amorphous GeO2, reaction Ge-O + NH3 → Ge-NH2 + H-O of one molecule with one Ge-O bond, at one 1.76 Å bond picked as typical, with the attacked Ge bonded to O at 1.74, O at 1.75, O at 1.76 and O at 1.77 Å, and the leaving O to 2 Ge at an angle of 126° to the bond, in the product; r2SCAN+rVV10 (remark: a learned potential made the glass; other bonds change too; the attacked bond doesn't fully break); distance from the attacked Ge to the leaving O 1.91 Å; distance from the attacked Ge to the molecule's N 2.05 Å; distance from the molecule's N to the transferred H 3.34 Å; distance from the leaving O to the transferred H 0.99 Å